S₅SnSr₄ (I4/mmm) was studied in r2SCAN+SOC (remark: doubtful: it includes the strain energy of another functional's geometry), where its E_f equals -2.06 eV atom⁻¹.